Simulation summary

r2SCAN+rVV10 run on freestanding (110)-oriented monoclinic ZrO2 (P21/c) thin film with a thickness of 8 cation layers, surface loading of 3 H2O for every 39 Å² of each face (remark: not checked against measurements) finished: in-plane surface stress τ in the direction of the 5.29 Å cell vector (positive in tension) = 0.91 N/m, surface stress component perpendicular to the 5.29 Å axis (positive in tension) = 0.36 N/m, magnitude of the shear component of the surface stress along the 5.29 Å axis = 0.44 N/m